Simulation summary

Formula & Case & Functional & Remark & E(triplet) − E(singlet) [eV] \\
\hline
gaseous ScH2⁺ & singlet, cation of: scandium dihydride & PBE0-D3(BJ)//ωB97X-D3(BJ) & a ground state's spin is unsure & -0.02 \\
gaseous TaCl2(OH) & name: dichloro(hydroxo)tantalum & PBE0-D3(BJ)//ωB97X-D3(BJ) & a ground state's spin is unsure & 0.00 \\
gaseous RhMe2⁻ & singlet, anion of: dimethylrhodium & ωB97M-V//ωB97X-D3(BJ) & - & 0.24 \\
gaseous RhCp(CO) & name: carbonyl(cyclopentadienyl)rhodium & ωB97M-V//ωB97X-D3(BJ) & a ground state's spin is unsure & 0.09 \\
gaseous PtH⁺ & singlet, cation of: platinum monohydride & PBE0-D3(BJ)//ωB97X-D3(BJ) & the ion may have a lower form & 0.14 \\
gaseous HfEt⁺ & singlet, rearranged, cation of: ethylhafnium & B2GP-PLYP-D3(BJ)//ωB97X-D3(BJ) & - & 0.21 \\
gaseous MoH(CO)3⁺ & singlet, cation of: tricarbonylhydridomolybdenum & r²SCAN-D4//ωB97X-D3(BJ) & - & 0.54 \\
gaseous RhO2⁻ & singlet, anion of: rhodium dioxide & PBE0-D3(BJ)//ωB97X-D3(BJ) & - & 0.25 \\
gaseous TaCl3(OiPr)⁻ & singlet, anion of: trichloro(isopropoxo)tantalum & B2GP-PLYP-D3(BJ)//ωB97X-D3(BJ) & - & 0.21 \\
gaseous LaCp2⁻ & singlet, anion of: bis(cyclopentadienyl)lanthanum & r²SCAN-D4//ωB97X-D3(BJ) & a ground state's spin is unsure & 0.01 \\
gaseous HfCpF2⁻ & singlet, anion of: (cyclopentadienyl)difluorohafnium & ωB97M-V//ωB97X-D3(BJ) & - & 0.63 \\
gaseous HfBr3⁻ & singlet, anion of: hafnium tribromide & ωB97M-V//ωB97X-D3(BJ) & - & 0.37 \\
gaseous Ru(PF3)3 & name: tris(trifluorophosphine)ruthenium & PBE0-D3(BJ)//ωB97X-D3(BJ) & a ground state's spin is unsure & 0.01 \\
gaseous Ru(CO)(PMe3) & name: carbonyl(trimethylphosphine)ruthenium & ωB97M-V//ωB97X-D3(BJ) & a ground state's spin is unsure & 0.04 \\
gaseous Ir(CO)2⁺ & singlet, cation of: dicarbonyliridium & ωB97M-V//ωB97X-D3(BJ) & a ground state's spin is unsure; the ion may have a lower form & 0.09 \\
gaseous MoO2(OiPr)⁻ & singlet, anion of: isopropoxodioxomolybdenum & B2GP-PLYP-D3(BJ)//ωB97X-D3(BJ) & - & 0.36 \\
gaseous ZrMeCl2⁻ & singlet, anion of: dichloro(methyl)zirconium & B2GP-PLYP-D3(BJ)//ωB97X-D3(BJ) & a ground state's spin is unsure & 0.17 \\